Calculated properties

Formula & Symmetry & Method & Result \\
\hline
Pd₂Cu₃Zn & C2/m & r2SCAN & states at the Fermi level per eV per atom of its element (Pd 4d) 0.24; states at the Fermi level per eV per atom of its element (Cu 3d) 0.096; states at the Fermi level per eV per atom of its element (Zn 3d) 0.008 \\
Ti₂FeIr₉ & P4/mmm & r2SCAN & states at the Fermi level per eV per atom of its element (Ti 3d) 0.38; states at the Fermi level per eV per atom of its element (Fe 3d) 0.38; states at the Fermi level per eV per atom of its element (Ir 5d) 0.72 \\
MnRhSi & Pnma & r2SCAN & states at the Fermi level per eV per atom of its element (Mn 3d) 0.28; states at the Fermi level per eV per atom of its element (Rh 4d) 0.21; states at the Fermi level per eV per atom of its element (Si 3p) 0.20 \\
Nb₅Cr₄Al & P4/mmm & r2SCAN & states at the Fermi level per eV per atom of its element (Nb 4d) 0.44; states at the Fermi level per eV per atom of its element (Cr 3d) 0.70; states at the Fermi level per eV per atom of its element (Al 3p) 0.13 \\